According to r²SCAN+rVV10, Rb3Ag2GaS4 (space group P2_1/c, No. 14) has a volume of 29.5 Å³ per atom.